First-principles data

rev-vdW-DF2 run on CCO adsorbed on the Rh (111) facet finished: minimum adsorbate–surface C–Rh distance = 2.02 angstrom, carbon–carbon bond length in the adsorbate = 1.33 angstrom, length of the C–O bond in the adsorbed state = 1.16 angstrom